Calculated properties

With r²SCAN + SOC, we obtain for p-type transport in monoclinic Cu3PSe3S (space group Cm, #8) (remark: The undoped crystal's own electrons and holes change the coefficient by 10 μV/K or more up to 10¹⁹ per cm³ at 600 K and up to 10²⁰ at 900 K, and the second set's often at heavier doping and lower temperature too. Those values, of which some even have their sign reversed, hang on the gap, and on giving electrons and holes the same relaxation time. r2SCAN usually makes a gap too narrow. HSE06 gives these bands a gap of 1.10 eV) a thermoelectric power (TEP) at 300 K with doping of 1e+18 per cubic centimetre of 516 μV/K, a thermoelectric power (TEP) at 300 K with doping of 1e+19 per cubic centimetre of 326 μV/K, a thermoelectric power (TEP) at 300 K with doping of 1e+20 per cubic centimetre of 171 μV/K and a thermoelectric power (TEP) at 300 K with doping of 1e+21 per cubic centimetre of 78 μV/K.
Calculations on monoclinic CsPHSe3 (space group C2/m, #12) with r²SCAN+rVV10 yield a calculated direct band gap of 1.51 eV.